crystal  symmetry  functional  remark  harmonic average of the effective mass of holes over crystal directions [m0]
manganese fluorotitanate  R$\bar{3}$  GGA-PBEsol  doubtful  1.576